First-principles data

crystal, theory, interfacial energy per unit area (γ_int) [J m-2]
"HfSi on top of Si(111), with Al segregation", r²SCAN, 0.94